First-principles data

Within r²SCAN+D4, a substitutional bromine impurity at the nitrogen site in Al6C3N2 (R-3m) (1 in 8) is found to have an energy of substitution of 5.75 eV.
A substitutional zinc impurity at the gallium site in Ga2SiS (I-42d) (1 in 20) was studied in PBEsol, where its energy of substitution equals 0.76 eV.
A substitutional antimony impurity at the niobium site in BaNbO3 (P6_3/mmc) (1 in 8) was studied in HSE06 (remark: doubtful: it includes the strain energy of another functional's geometry), where its energy of substitution equals 4.54 eV.
A substitutional tantalum impurity at the copper site in infinite-layer CaCuO2 (1 in 8) was studied in r²SCAN, where its energy of substitution equals -3.60 eV.
Within r²SCAN+SOC, a substitutional phosphorus impurity at the carbon site in LaCo3CuC (P6/mmm) (1 in 6) is found to have an energy of substitution of -1.02 eV.
Within r²SCAN, In substituting for Zn (14-fold site) in Ir4Zn3Si (I4/mmm) (1 in 12) (remark: doubtful) is found to have an energy of substitution of 0.49 eV.
Within r²SCAN+SOC, a substitutional potassium impurity at the lanthanum site (next to 8 Ge and 4 Pt) in La2PtGe3 (Pmm2) (1 in 8) (remark: doubtful: it includes the strain energy of another functional's geometry) is found to have an energy of substitution of 2.54 eV.
Within PBEsol, As substituting for Pd (site 2 of 2) in D024 TiPd3 (P63/mmc) (1 in 36) is found to have an energy of substitution of 1.31 eV.
Bi substituting for Sn in SnSb11 (P3m1) (1 in 4) was studied in mBEEF (remark: doubtful: it includes the strain energy of another functional's geometry), where its energy of substitution equals -0.04 eV.
Within PET-OMAD-S (machine-learned potential), a substitutional antimony impurity at the lead site (site 4 of 5) in Pb5SnSSe5 (P1) (1 in 15) is found to have an energy of substitution of 0.90 eV.
Within HSE06, a substitutional silver impurity at the palladium site (12-fold site) in Pd5Al2 (C2/c) (1 in 20) is found to have an energy of substitution of 0.90 eV.
Within HSE06, a substitutional selenium impurity at the oxygen site (site 2 of 2) in behoite (BeH2O2) (1 in 16) is found to have an energy of substitution of 4.60 eV.
Within HSE06, a substitutional indium impurity at the zinc site (site 2 of 3) in Cd3Zn3Se2Te4 (P3m1) (1 in 9) (remark: doubtful: it includes the strain energy of another functional's geometry) is found to have an energy of substitution of 1.35 eV.
Within PBEsol, a substitutional chlorine impurity at the fluorine site in K3H2F (I4/mmm) (1 in 9) is found to have an energy of substitution of 1.64 eV.
A substitutional silicon impurity at the phosphorus site (site 2 of 2) in P2WO8 (C2/m) (1 in 8) was studied in HSE06 (remark: doubtful: it includes the strain energy of another functional's geometry), where its energy of substitution equals 0.55 eV.
Within rVV10, a substitutional chlorine impurity at the selenium site (site 3 of 5) in Hf2Pt2Se5Te3 (Pm) (1 in 10) is found to have an energy of substitution of -0.76 eV.